DFT results

r2SCAN predicts that an O atom (bonded to 3 In and 1 Zn; 2.75 Å from the defect) at interstitial H (charge -1; as H on metal; nearest metals Zn at 1.6 Å, Ga at 1.8 Å, In at 3.0 Å, In at 3.2 Å and Zn at 3.3 Å) in amorphous 2:1:1 indium-gallium-zinc oxide (remark: such values missed their lab check; a learned potential made the glass; usually not the lowest form at this charge) has a ¹⁷O quadrupole coupling C_Q (eQV_zz/h) of 3.79 MHz and a η (EFG) of 0.06.
RPBE//r2SCAN+rVV10 gives the etch step *RuCl3 + *Cl → RuCl4(g) (the Ru is an adatom, and takes Cl from the terrace) on Ru(0001) with 4.0 Cl per nm² on its terrace (1.01 nm² cell) (remark: not checked against measurements; a structure isn't fully relaxed; the open-shell product is less sure) an energy to desorb the gaseous product of 3.47 eV and a desorption energy of the gaseous product relative to its most stable adsorbed state found of 3.62 eV.
HSE06 on r2SCAN+rVV10 geometries gives 2H-WS2 (space group P63/mmc) with Ta replacing 4.17% of the W atoms (7.7×10²⁰ cm⁻³) (ordered uncharged dopants in a bulk layered crystal, r2SCAN+rVV10-optimized lattice of the undoped material, spin-orbit effects ignored) (remark: this method missed its lab check) a hole conductivity effective mass of 0.731 mₑ and an unscreened plasma frequency of 1.20 eV.
harmonic transition-state theory on rev-vdW-DF2 gives the reaction CHCHC* → CHC* + CH* on N/Ti-terminated TiN(100) (remark: this method missed its lab check on barriers) a log10 of the rate constant of the forward reaction in s⁻¹ at 200 °C of -5.8, a log10 of the rate constant of the forward reaction in s⁻¹ at 300 °C of -2.5, a log10 of the rate constant of the forward reaction in s⁻¹ at 400 °C of -0.2 and a base-10 logarithm of the per-site reverse rate constant in s⁻¹ at 300 °C and unit coverages of 6.5.
PBE0-D3(BJ)//ωB97X-D3(BJ) gives the gas-phase dissociative electron attachment e⁻ + NEtMe2 → NMe2⁻ + C2H5 (parent molecule: ethyldimethylamine) (remark: not checked against measurements) a thermochemical threshold at 0 K of 2.70 eV.
detailed balance with unit sticking on r2SCAN+rVV10//rev-vdW-DF2 predicts that CH2NH adspecies on the Si termination of tetragonal WSi2(112) (remark: the same calculation in rev-vdW-DF2 missed its lab check on binding energies) has a log10 k_des(200 °C) in s⁻¹ of -3.8, a log10 k_des(300 °C) in s⁻¹ of -0.1 and a log10 k_des(400 °C) in s⁻¹ of 2.5.
rev-vdW-DF2 predicts that Mo(CO)6 adsorbate on a clean CoSi2(111) substrate ending in a Si/Co/Si trilayer (not dissociated, surface concentration 0.91E14 cm-2) (remark: not checked against measurements; at best metastable, as a reacted form is lower in r2SCAN+rVV10) has an adsorption energy E_ads (negative = exothermic) of -0.32 eV.
transition-state theory on rev-vdW-DF2//r2SCAN+rVV10 gives the reaction MoCp2H2 → MoH(C5H5)2* + H* (MoCp2H2 = bis(cyclopentadienyl)dihydridomolybdenum) at a full inhibitor layer of aniline (bound by aniline → C6H6N* + ½ H2; 2.6 per nm²), less one molecule per cell, on clean Mo(110) (1.54 nm² surface unit cell, gas-phase pressure of 10 Pa) (remark: not checked against measurements; with estimated vibrations) an Arrhenius activation energy of the reaction from the adsorbed state at 250 °C of 0.36 eV, a log10 of the surface reaction rate constant relative to the adsorbed state, k in s⁻¹, T = 250 °C of 9.7, a log k_b (base 10, backward reaction, s⁻¹) at 250 °C of 7.4 and a log10 of the probability of reaction per gas-surface collision at 250 °C of 0.0.
HSE06 on r2SCAN geometries gives GaP in F-43m, cubic (tensile axis ∥ [111], all other σ_ij = 0) (remark: the same calculation in r2SCAN missed its lab check) a tensile σ_ideal (estimated at r2SCAN ε_peak) of 16.4 GPa.
r2SCAN+rVV10 gives the etch step (*Si)2SiCl2 + F(g) → (*Si)SiCl2F + *Si• (F• breaking the Si-Si back bond; once the site has reacted with 1 Cl2) on (111) surface of silicon with one Cl atop every top-layer Si atom (lateral cell area of 1.15 nm²) (remark: an adsorbed atom starts beneath the surface; includes the strain of a crowded layer; other bonds change too) a zero-point energy correction to the reaction energy, from separated reactants to product of 0.06 eV.
PBEsol gives CaNi2Ge2 in I4/mmm (remark: not checked against measurements) an A_FS (sum of spin-up and spin-down) of 31.8 Å⁻², an average carrier speed at the Fermi level of 5.52 ×10⁵ m/s and a density of states at the Fermi level of 0.602 states/(eV atom).
rev-vdW-DF2 predicts that the decomposition of surface-bound SiHCl to surface-bound SiCl and hydrogen adatom on Rh(211) (remark: not checked against measurements) has a reaction energy for separately adsorbed reactants and products of -1.23 eV.